Simulation summary

* Mg2Si2PSb3 (space group C2): DFT (PBEsol) hole eff. mass (directional harmonic avg.) 0.199 m_0, G_VRH 21.30 GPa, aggregate Young's modulus Y (VRH) 56.22 GPa, maximum phonon frequency at Γ (simulation cell) 434.5 cm^-1, Poisson's ratio (Hill) 0.320, v_L (polycrystal) 4.585 km s⁻¹
* ZnIn2SSe3 (space group P1): r2SCAN meta-GGA electron effective mass 0.16 m_0